With r2SCAN+rVV10//rev-vdW-DF2, we obtain for the reaction Mo(CH2CHCH2)Cp(CO)2(g) + 8 H2O(g) → Mo(s) + 10 CO(g) + 13 H2(g) (remark: this method missed its lab check, putting depositions too far uphill) a ΔE_elec of reaction of 16.60 eV, a reaction free energy ΔG(T = 200 °C, pi = 1 bar for each gas) of 4.82 eV, a reaction free energy ΔG(T = 300 °C, pi = 1 bar for each gas) of 2.96 eV and a reaction free energy ΔG(T = 400 °C, pi = 1 bar for each gas) of 1.08 eV.
Calculations on O vacancy in the vicinity of the a-In3GaZn2O8/a-HfO2 interface (distance from interface 1 into the amorphous HfO2: 0.8 Å) with DFT-HSE06 (remark: one site in one model; shallow levels aren't counted; the defect moves or rebonds away from this site; a lower structure may be missing) yield an only stable charge state within the gap of amorphous In3GaZn2O8 of 2 e.
With r2SCAN+rVV10, we obtain for a 4-atom Rh cluster on bare θ-TaN(0001), ending in Ta (unreacted with the surface) (remark: this method missed its lab check; a larger cell may hold a lower, longer shape; the slab's magnetism may be an artefact) an energy of the heaped or upright form less the flat-lying form of 3.92 eV.
With scalar-relativistic LDA, we obtain for an isolated pair of neutral Hg and Pb atoms (lowest electronic state found, head-on collision, by centre-of-mass energy) (remark: not checked against measurements) a distance of closest approach at 300 eV of 1.071 angstrom, a distance of closest approach at 1000 eV of 0.812 angstrom and a distance of closest approach at 3000 eV of 0.607 angstrom.
With r2SCAN-D4/SMD//B3LYP-D4, we obtain for the H3PO4-assisted Si(OH)3-N(SiH3)2 + H2O reaction (aqueous Si–N cleavage, silicon nitride cluster model) (with 3 extra explicit water molecules and 1 M etchant, via an associative route) (remark: this method missed its lab check; the change with temperature is unreliable; ωB97M-V's Si-N barriers are far below those from measured etch rates) a log10 of the Eyring rate constant per bond (s⁻¹) at 80 °C and 1 M etchant of 0.3 and a log10 of the Eyring rate constant per bond (s⁻¹) at 160 °C and 1 M etchant of 0.5.
Calculations on CH2CHCHCH2O(ads) → CH2CHCCH2O(ads) + H(ads) on the Ru(10-11) surface with rev-vdW-DF2 yield a C-H separation at the saddle point for the dissociating bond of 1.55 angstrom, a magnitude of the TS imaginary frequency with the slab atoms held fixed of 810 cm-1, a Q_ads^TS (Bader, net) of -0.99 e and a ZPE(TS) − ZPE(reactant state) of -0.11 eV.
With r2SCAN on HSE06 geometries, we obtain for Hf incorporated on the Si sublattice paired with a vacancy on the O sublattice in quartz (SiO2) (space group P3221) (charge -1, spin 1/2, about C1 symmetry, nucleus: Si with 4 O at 1.58 to 1.63 Å, 3.23 Å from the atom with the most spin) (remark: a lower, rearranged state exists; the isotropic part lacks core polarization) an isotropic part of the ²⁹Si hyperfine tensor of -11.8 MHz and an anisotropic part b of the silicon-29 hyperfine interaction (where A∥ = a + 2b) of -0.86 MHz.
Calculations on the reaction CH3* + H* → CH2* + H2(g) (elimination from an adsorbed fragment; the group's H leaves with the other site's H, and its C atom bonds to that site) at an atom of a step's edge and a top atom bonded to it (Si-CH3 and C-H) on H-precovered 4H-SiC(000-1) surface with bilayer steps, bare only where the reaction needs open sites (periodic surface cell, 2.62 nm²) with RPBE//r2SCAN+rVV10 (remark: not checked against measurements) yield a ΔE_rxn (separated products) of 2.90 eV, a reaction energy, final state = products on the surface before desorption of 2.93 eV and a desorption energy of the gaseous product of -0.03 eV.
Calculations on charge-compensated Ca-doped tetragonal HfO2 (P42/nmc) with Ca on 3.12% of cation sites and vacancies on 1.56% of O sites (in-plane cell vectors of the polar phase's (111) plane scaled by 0% biaxial strain, own orientation of lowest energy, one special quasi-random Hf31CaO63 cell) with DFT-r2SCAN (remark: not checked against measurements; the tetragonal cell is distorted, and is tetragonal only on average) yield a mean electronic dielectric constant of 4.66.
With DFT-PBEsol, we obtain for S substituting for Si at the coincidence interface of B20 CoSi(001) with Ta-terminated WC-type TaN(0001) (areal solute density 1/1.54 nm⁻², commensurate 8:21 surface cells, θ = 0°, ε(TaN) = -0.5%, -1.5%) (remark: the same calculation in r2SCAN missed its lab check; an idealized interface, with no sites tried inside the TaN; the interface was relaxed in a higher electronic state; the conductor would break within itself first) a Rice-Wang embrittlement energy per solute atom, signed negative for embrittlers and positive for cohesion enhancers, solute ending up on the CoSi fracture surface of -0.39 eV.
With DFT-r2SCAN, we obtain for (Zn, Zr)-codoped w-Al0.75Sc0.25N with Zn on 2.08% and Zr on 2.08% of cation sites (stress-free, Al34Sc12ZrZnN48 SQS supercell, one configuration, monodomain) (remark: not checked against measurements) an elastic modulus C11 of 322 GPa, an elastic modulus C12 of 144 GPa, an elastic modulus C13 of 127 GPa, an elastic modulus C33 of 248 GPa and an elastic modulus C44 of 102 GPa.
Calculations on Li incorporated on the Al sublattice in wurtzite AlN with DFT-HSE06 yield an E_ZPL (electron capture, initial charge -1) of 3.78 eV, a reorganisation energy λ for electron capture by a centre of charge -1 of 0.75 eV, a mean phonon energy of the q → q − 1 electron-capture transition with q = -1 of 77 meV, a lower bound on the HR factor for electron capture at charge -1 of 9.7, a classical nonradiative multiphonon (NMP) barrier for electron capture in charge state -1 of 3.05 eV and a peak photon energy emitted if electron capture by the -1 charge state is radiative of 3.03 eV.